Simulation summary

RuMg2Y2 [I4/mmm, no. 139] | GGA-PBE | density 4.52 g/cm³ | energy above competing phases -7 meV/atom | cohesive energy 3.86 eV/atom | states at Fermi level 0.54 per eV per atom
TaMnO3F [Cc, no. 9] | HSE06 hybrid DFT | computed least direct gap 3.85 eV | density 6.86 g/cm³
TlSrBr3 [Pnma] | r²SCAN+rVV10 | volume 35.3 Å³/atom
Mg2NaPS [P3m1, no. 156] | G0W0 with the Wannier-Mott model (from r²SCAN) | energy of the lowest direct exciton by G0W0 and the Bethe-Salpeter equation 2.72 eV
VICl [P213, no. 198] | r²SCAN+U+rVV10 | density 4.82 g/cm³
SnLa2Na2Se5 [C2/m, no. 12] | r²SCAN+rVV10 | density 4.99 g/cm³ | energy above competing phases 17 meV/atom | cohesive energy 4.46 eV/atom
NbHf2N2 [I4/mmm, no. 139] | GGA-PBE | formation energy -1.27 eV/atom
GaMg4LiO6 [C2/m, no. 12] | HSE06 hybrid DFT | magnetic moment 0.00 μB/atom
SnZr2SrS6 [P21/m, no. 11] | r2SCAN meta-GGA | computed least direct gap 1.14 eV
LiY2B6 [Pmma] | r2SCAN meta-GGA | formation energy -0.50 eV/atom
TaLiS2 [R3m, no. 160] | r2SCAN meta-GGA | density 6.67 g/cm³ | energy above competing phases 17 meV/atom | cohesive energy 5.29 eV/atom
Be12Mn2C7 [R-3, no. 148] | r2SCAN meta-GGA | volume 7.6 Å³/atom
spinel Y2MgS4 [Fd-3m] | r2SCAN meta-GGA | density 3.17 g/cm³ | energy above competing phases 11 meV/atom | cohesive energy 5.30 eV/atom [experiment: Y2MgS4 (α, Yb3S4 type, Pnma): density = 3.64 g/cm³ (low-temperature modification, X-ray)]
YTlSe2 [R-3m, no. 166] | r²SCAN+rVV10 | volume 28.6 Å³/atom
Hf5Sn2Te3Se9 [Pm] | r²SCAN+rVV10 | magnetic moment 0.00 μB/atom
Os4RuCoRe2 [Amm2, no. 38] | r2SCAN meta-GGA | magnetic moment 0.00 μB/atom
ScSeBr [Pmmn, no. 59] | r²SCAN+rVV10 | density 4.23 g/cm³ | energy above competing phases 2 meV/atom | cohesive energy 4.76 eV/atom
NiFe2O4 [P4122] | r²SCAN+U | volume 10.4 Å³/atom
TiP2 [Pnma] | a learned potential, quasi-harmonic to first order, on a structure that the potential relaxed and DFT didn't | thermal expansion along c at 300 K by a learned potential 9.4 10⁻⁶/K
LuBi(BO3)2 [C2/m] | r2SCAN meta-GGA | formation energy -2.64 eV/atom
FeSnO4H [Pmc21, no. 26] | r²SCAN+U | largest atomic moment 3.97 μB | magnetisation 0.00 T | lead of parallel spins over the best other order -16 meV per magnetic atom
Mn2ZnPo4 [Fd-3m] | r2SCAN meta-GGA | density 7.91 g/cm³ | energy above competing phases 36 meV/atom | cohesive energy 2.62 eV/atom | states at Fermi level 0.40 per eV per atom
GdBiThO2 [Cmcm] | r2SCAN meta-GGA | computed band gap 0.61 eV
Ti2LiCl6 [Fdd2, no. 43] | GGA-PBE | largest atomic moment 1.12 μB | magnetisation 0.18 T | lead of parallel spins over the best other order 42 meV per magnetic atom
GaMnLa2O6 [P21/c, no. 14] | r²SCAN+U+rVV10 | formation energy -3.05 eV/atom
CaMoF5 [C2/c] | GGA-PBE | computed least direct gap 1.54 eV
HgSe (mercury(II) selenide) [I4, no. 79], ISPIN = 1 | r2SCAN meta-GGA | computed band gap 1.95 eV [experiment: HgSe (F-43m): band gap = 0.0 eV (zero-gap material)]
InLaSrO4 [C2/m, no. 12] | TASK | computed excess of the least direct gap over the band gap in TASK 0.00 eV
Ru2LaKO6 [R32, no. 155] | r2SCAN meta-GGA | largest atomic moment 1.10 μB | magnetisation 0.39 T | size of the spin polarisation at Fermi level 100 % | lead of parallel spins over the best other order 60.1 meV per magnetic atom
monoclinic molybdenum(IV) oxide, ISPIN = 1 | r²SCAN+U+rVV10 | formation energy -1.88 eV/atom [experiment: MoO2 (P21/c): formation enthalpy = -139.5 kcal/mol (298 K)]
PaSb2 (protactinium diantimonide) [P4/nmm, no. 129] | r2SCAN meta-GGA | volume 27.4 Å³/atom
ScRbF4 [P21/m, no. 11] | r²SCAN+rVV10 | volume 16.0 Å³/atom